monoclinic zirconia (space group #14), vacancy-C pair (V<sub>O</sub>–C<sub>O</sub>), charge +1, spin 1/2, on the O site with 4 Zr at a mean 2.21 Å and the O site with 3 Zr at a mean 2.09 Å, about C1 symmetry, nucleus: Zr with 5 O at 2.05 to 2.18 Å and 1 C at 2.18 Å, 2.18 Å from the atom with the most spin
functional: PBEsol on HSE06 geometries
remark: this charge is never the stable one; the isotropic part is numerically unsure by about 3 MHz; the isotropic part lacks core polarization
isotropic ⁹¹Zr HFCC: -12.5 MHz